First-principles data

We ran r2SCAN meta-GGA on Zr₅Sb₃(001) surface (Pnma) (terminated by 2 Sb, with Zr beneath and, on the other side, Sb-terminated, with Zr beneath) and found that its surface energy γ̄ (mean of top and bottom surfaces) is 1.46 J/m² and its mean direction-averaged surface stress (tensile positive) is 1.3 N/m.
When Bi₂Mn₃Sr₂O₂(112) surface (I4/mmm) (terminated by a half-occupied layer of Mn, with Sr, pattern: 1 of 2 that end so beneath) is calculated with r2SCAN meta-GGA, the surface energy γ̄ (mean of top and bottom surfaces) is 0.86 J/m² and the mean direction-averaged surface stress (tensile positive) is 1.1 N/m.
When SnIn₂Se(101) surface (I4̄2d) (In-terminated, with Se, In and Se beneath and, on the other side, Sn-terminated, with In and Sn beneath) is calculated with r2SCAN+rVV10, the surface energy γ̄ (mean of top and bottom surfaces) is 0.63 J/m² and the mean direction-averaged surface stress (tensile positive) is 1.0 N/m.
When the (011) surface of Nb6Sn5 (Immm) (ending in Nb over Sn and, on the other side, ending in 2 Sn over 2 Nb) is calculated with r2SCAN meta-GGA, the surface energy γ̄ (mean of top and bottom surfaces) is 1.57 J/m² and the mean direction-averaged surface stress (tensile positive) is 2.3 N/m.
We ran r2SCAN meta-GGA on the (110) face of W₂B (ditungsten boride) (I4/mcm) (W-terminated, with 2 B beneath and, on the other side, terminated by 2 W, with W beneath) and found that its surface energy γ̄ (mean of top and bottom surfaces) is 3.83 J/m² and its mean direction-averaged surface stress (tensile positive) is 3.0 N/m.
We ran r2SCAN meta-GGA on the (110) surface of ErAl2 (Fd-3m) (ending in ErAl over Al and, on the other side, ending in Al over ErAl) and found that its surface energy γ̄ (mean of top and bottom surfaces) is 1.55 J/m² and its mean direction-averaged surface stress (tensile positive) is 0.9 N/m.
We ran r2SCAN meta-GGA on InCu₂Tm₂(110) surface (P4/mbm) (Tm-terminated, with 2 In beneath and, on the other side, Cu-terminated, with Tm₂Cu₂ beneath) and found that its surface energy γ̄ (mean of top and bottom surfaces) is 1.43 J/m² and its mean direction-averaged surface stress (tensile positive) is 1.0 N/m.
When the (0001) surface of Mg2ZnAs2 (P3m1) (ending in half a plane of Mg over As) is calculated with r2SCAN meta-GGA, the surface energy γ̄ (mean of top and bottom surfaces) is 0.69 J/m² and the mean direction-averaged surface stress (tensile positive) is -1.7 N/m.
We ran r2SCAN meta-GGA on Ni₂CaSi(101̄0) surface (P6₃/mmc) (terminated by a half-occupied layer of CaNi₂, with CaNi₂ beneath and, on the other side, terminated by a half-occupied layer of CaNi₂, with 2 Si beneath) and found that its surface energy γ̄ (mean of top and bottom surfaces) is 1.77 J/m² and its mean direction-averaged surface stress (tensile positive) is 0.8 N/m.
We ran r2SCAN meta-GGA on Al₄Y₂Sr₆O₁₅(201̄) surface (C2) (terminated by a half-occupied layer of Sr, with O beneath) and found that its surface energy γ̄ (mean of top and bottom surfaces) is 1.30 J/m², its energy of filled surface states above the top of the valence band is 0.48 eV, its empty surface state depth below EC is 1.01 eV and its mean direction-averaged surface stress (tensile positive) is -0.2 N/m.
When La₂LiHO₃(101) surface (Immm) (terminated by a half-occupied layer of LiO, with O beneath) is calculated with r2SCAN meta-GGA, the surface energy γ̄ (mean of top and bottom surfaces) is 0.93 J/m² and the mean direction-averaged surface stress (tensile positive) is 0.0 N/m.
When PbCuDy(0001) surface (P6₃mc) (terminated by a half-occupied layer of Dy, with Cu beneath and, on the other side, terminated by a half-occupied layer of Dy, with Pb beneath) is calculated with r2SCAN meta-GGA, the surface energy γ̄ (mean of top and bottom surfaces) is 1.39 J/m² and the mean direction-averaged surface stress (tensile positive) is 0.2 N/m.
When the (110) surface of TbFe4P12 (Im-3) (ending in 2 P over Fe2P2 and, on the other side, ending in P over 2 P) is calculated with r2SCAN meta-GGA, the surface energy γ̄ (mean of top and bottom surfaces) is 1.64 J/m² and the mean direction-averaged surface stress (tensile positive) is -0.3 N/m.
When C₂₆H₃₆Cd₂N₂S₆(001) surface (P1̄) (terminated by S (out of CS), with H, CdH₂ (out of CdCH₆), C, 2 C, C, HS, 2 C, 2 C, HS, H, C, 2 C, C, CdCH₆, H, CS and CNH₂ beneath and, on the other side, H-terminated, with CH₄ (out of CdCH₆), C (out of CS) and CNH₂ beneath) is calculated with r2SCAN+rVV10, the surface energy γ̄ (mean of top and bottom surfaces) is 0.28 J/m², the energy of filled surface states above the top of the valence band is 0.57 eV, the empty surface state depth below EC is 0.42 eV and the mean direction-averaged surface stress (tensile positive) is 0.1 N/m.
When Al₃YCl₁₂(101̄0) surface (P3₁12) (terminated by 2 Cl, with 2 Al, 4 Cl, 2 Cl, Y (out of YCl₂) and 4 Cl beneath and, on the other side, terminated by 2 Cl, with 2 Cl (out of YCl₂), 2 Al, 2 Cl, 2 Cl, 2 Cl and Y₂Cl₆ beneath) is calculated with r2SCAN+rVV10, the surface energy γ̄ (mean of top and bottom surfaces) is 0.10 J/m², the energy of filled surface states above the top of the valence band is 0.57 eV and the mean direction-averaged surface stress (tensile positive) is 0.0 N/m.
We ran r2SCAN meta-GGA on Fe₂Gd₅B₆(011̄2) surface (R3̄m) (Gd-terminated, with GdB₂ beneath and, on the other side, Fe-terminated, with 2 B beneath) and found that its surface energy γ̄ (mean of top and bottom surfaces) is 1.62 J/m² and its mean direction-averaged surface stress (tensile positive) is 1.4 N/m.
When Ti₃B₄(011) surface (Immm) (Ti-terminated, with B beneath and, on the other side, Ti-terminated, with Ti and B beneath) is calculated with r2SCAN meta-GGA, the surface energy γ̄ (mean of top and bottom surfaces) is 3.84 J/m² and the mean direction-averaged surface stress (tensile positive) is 1.4 N/m.
We ran r2SCAN meta-GGA on Pd₅Ni₂(001) surface (I4/mmm) (Pd-terminated, with Pd, Pd and Ni beneath and, on the other side, Pd-terminated, with Pd and Ni beneath) and found that its surface energy γ̄ (mean of top and bottom surfaces) is 1.73 J/m² and its mean direction-averaged surface stress (tensile positive) is 2.3 N/m.
We ran r2SCAN meta-GGA on the (110) surface of Y2Pt2In (P4/mbm) (ending in 2 In over Y and, on the other side, ending in Y over Pt) and found that its surface energy γ̄ (mean of top and bottom surfaces) is 1.37 J/m² and its mean direction-averaged surface stress (tensile positive) is 1.0 N/m.
When the (10-10) surface of Co2Ni7 (P-31m) (ending in 3 Ni over CoNi2 and, on the other side, ending in CoNi2 over CoNi2) is calculated with r2SCAN meta-GGA, the surface energy γ̄ (mean of top and bottom surfaces) is 2.56 J/m² and the mean direction-averaged surface stress (tensile positive) is 1.8 N/m.
We ran r2SCAN meta-GGA on L21 InZrAu₂(100) surface (ZrIn-terminated, with 2 Au beneath and, on the other side, terminated by 2 Au, with ZrIn beneath) and found that its surface energy γ̄ (mean of top and bottom surfaces) is 1.41 J/m² and its mean direction-averaged surface stress (tensile positive) is 1.8 N/m.
When quadruple perovskite Mn₇BiO₁₂(110) surface (Cm) (terminated by 2 O, with O beneath and, on the other side, terminated by 2 O, with Mn₄O beneath) is calculated with r2SCAN meta-GGA, the surface energy γ̄ (mean of top and bottom surfaces) is 1.00 J/m² and the mean direction-averaged surface stress (tensile positive) is 2.9 N/m.
When Zn₃CdSe₄(100) surface (P4̄m2) (CdZnSe₂-terminated, with Zn₂Se₂ beneath and, on the other side, Zn₂Se₂-terminated, with CdZnSe₂ beneath) is calculated with r2SCAN+rVV10, the surface energy γ̄ (mean of top and bottom surfaces) is 0.52 J/m² and the mean direction-averaged surface stress (tensile positive) is 0.4 N/m.
We ran r2SCAN+rVV10 on In₄CdSb₄Se(0001) surface (R3m) (Cd-terminated, with Se beneath and, on the other side, Sb-terminated, with In, Sb, In, Sb, In and Sb beneath) and found that its surface energy γ̄ (mean of top and bottom surfaces) is 0.90 J/m² and its mean direction-averaged surface stress (tensile positive) is -0.6 N/m.
We ran r2SCAN meta-GGA on AgPt₅Si(100) surface (P4/mmm) (Pt₃Si-terminated, with Pt₂Ag beneath and, on the other side, Pt₂Ag-terminated, with Pt₃Si beneath) and found that its surface energy γ̄ (mean of top and bottom surfaces) is 1.77 J/m² and its mean direction-averaged surface stress (tensile positive) is 2.9 N/m.
When Sc₇AsS₅(001) surface (Cmcm) (terminated by a half-occupied layer of S, with Sc and S beneath and, on the other side, terminated by a half-occupied layer of S, with Sc beneath) is calculated with r2SCAN meta-GGA, the surface energy γ̄ (mean of top and bottom surfaces) is 1.02 J/m² and the mean direction-averaged surface stress (tensile positive) is 0.8 N/m.
We ran r2SCAN meta-GGA on the (100) surface of Y4PdPt3 (Pm) (ending in YPt over YPt, Y and Pt and, on the other side, ending in Y over Pd) and found that its surface energy γ̄ (mean of top and bottom surfaces) is 1.29 J/m² and its mean direction-averaged surface stress (tensile positive) is 1.6 N/m.
We ran r2SCAN meta-GGA on WTa(112̄) surface (Cm) (WTa-terminated, with WTa beneath) and found that its surface energy γ̄ (mean of top and bottom surfaces) is 3.06 J/m² and its mean direction-averaged surface stress (tensile positive) is 4.0 N/m.
When In₄AgPd₃Ba₂(001) surface (P4̄m2) (Pd-terminated, with 2 In beneath and, on the other side, Ba-terminated, with In beneath) is calculated with r2SCAN meta-GGA, the surface energy γ̄ (mean of top and bottom surfaces) is 0.82 J/m² and the mean direction-averaged surface stress (tensile positive) is -0.6 N/m.
When the (0001) surface of Lu2In (P63/mmc) (ending in LuIn over Lu and, on the other side, ending in Lu over LuIn) is calculated with r2SCAN meta-GGA, the surface energy γ̄ (mean of top and bottom surfaces) is 1.28 J/m² and the mean direction-averaged surface stress (tensile positive) is 1.1 N/m.
When InRu₂Y₂(011) surface (Immm) (In-terminated, with YRu beneath and, on the other side, YRu-terminated, with YRu beneath) is calculated with r2SCAN meta-GGA, the surface energy γ̄ (mean of top and bottom surfaces) is 1.45 J/m² and the mean direction-averaged surface stress (tensile positive) is 1.2 N/m.
When Sc₆SeS₅(010) surface (C2/m) (Sc₂SeS-terminated, with Sc₂S₂ beneath and, on the other side, Sc₂S₂-terminated, with Sc₂S₂ beneath) is calculated with r2SCAN meta-GGA, the surface energy γ̄ (mean of top and bottom surfaces) is 1.00 J/m² and the mean direction-averaged surface stress (tensile positive) is 1.3 N/m.